Computed values

- (11$\bar{2}$0) hexagonal RuNbZrC surface (No. 187), 6.2 Å film: HSE06 hybrid DFT DOS within ~0.2 eV of E$_{F}$ 0.408 states/eV per atom
- ScTiO (P4/nmm), (110) surface, 6.6 Å film: r2SCAN meta-GGA DOS within ~0.2 eV of E$_{F}$ 0.798 states/eV per atom
- monoclinic GaAl$_{3}$Cu$_{4}$Te$_{8}$ (No. 5): SevenNet-0 (machine-learned potential) G$_{Hill}$ 17.40 GPa, E$_{VRH}$ 46.81 GPa, Γ-point frequency of the computational cell's topmost phonon branch 305.3 1/cm, formation energy referenced to the I$\bar{4}$2d phases of CuGaTe$_{2}$ and CuAlTe$_{2}$ -1.836 meV/atom, Poisson's ratio (Voigt–Reuss–Hill average) 0.345, longitudinal wave velocity of the polycrystalline aggregate 3.733 km/s
- orthorhombic ZnHg$_{2}$S$_{3}$ (No. 36): DFT (PBEsol) lowest zone-center optical phonon frequency (negative if imaginary) 28.62 1/cm